Calculated properties

r²SCAN+U run on barium iron tantalate(101) surface in P4/mmm finished: surface energy = 1.14 J/m²
r²SCAN+U run on Tl4PbCdV6O24 in C2/m finished: volume = 14.5 Å³ per atom